Simulation summary

Crystal & Case & Theory & Remark & Cl 2p3/2 core-electron binding energy shift (ΔCEBE) relative to Cl bound to Zr in an isolated ZrCl₄ molecule [eV] \\
\hline
pristine p(2×2)-reconstructed Si(100) with buckled dimers & Cl atom (bonded to Zr; one of 2 alike) of intact adsorbed ZrCl4, surface coverage 0.85 nm⁻² & PBEsol ΔSCF on r2SCAN+rVV10 geometries & not checked against measurements; partly dissociated, with a bond stretched by over 18%; at best metastable, as a reacted form is lower & -2.83 \\